[r²SCAN] Ga2AlP2Sb (I-4m2): heat of formation = -0.4 eV per atom
[r2SCAN+D3(BJ)] triclinic silver(II) hexafluoroantimonate (AgSb₂F₁₂) (P1̄): heat of formation = -2.2 eV per atom
[PBEsol] orthorhombic ZrIrSi (zirconium iridium silicide) (Pnma): heat of formation = -1.2 eV per atom
[PBEsol] Sc2InAlN4 (R3m): heat of formation = -1.2 eV per atom
[SevenNet-l3i5 (machine-learned potential)] Ir5Rh3 (P4/mmm): heat of formation = 0.0 eV per atom
[r²SCAN] orthorhombic VW₃N₄ (vanadium tungsten nitride) (Amm2): heat of formation = -0.5 eV per atom
[vdW-DF2] monoclinic Sc₂O₂IBr (C2/m): heat of formation = -3.0 eV per atom
[vdW-DF-C09] tetragonal RuAsO₄ (I4₁md) (remark: doubtful: it includes the strain energy of another functional's geometry): heat of formation = -1.2 eV per atom